{"formula": "α-cristobalite SiO2(101) with a single-silanol density of 4.9 nm⁻²", "case": "band of the Si-O stretch of O bonded to Si and Sn (mixed with the Sn-O stretch of O bonded to Si and Sn; one mode per cell) at the reacting site after the step O-SiMe3* + Sn(NMe2)4 → O-Sn(NMe2)3* + SiMe3(NMe2) (earlier: SiMe3(NMe2) binds at O-H and loses NMe2 as HNMe2), 1.6 nm² cell", "xc": "DFT-PBEsol", "remark": "such values missed their lab check in r2SCAN+rVV10; the product may have lower forms", "harmonic frequency [cm-1]": 1041}